{"compound": "C4H12BrP", "space_group": "P63mc", "method": "r2SCAN+rVV10", "hull distance [meV per atom]": 0.0, "cohesive energy Ec [eV/atom]": 3.84, "ρ_calc [g cm⁻³]": 1.40}
{"compound": "KIrF5", "space_group": "C2/c", "method": "r2SCAN", "hull distance [meV per atom]": 0.0, "cohesive energy Ec [eV/atom]": 3.92, "ρ_calc [g cm⁻³]": 5.07, "ΔEf with SOC [eV/atom]": -2.171, "spin-orbit-corrected cohesive energy E_coh [eV/atom]": 3.83}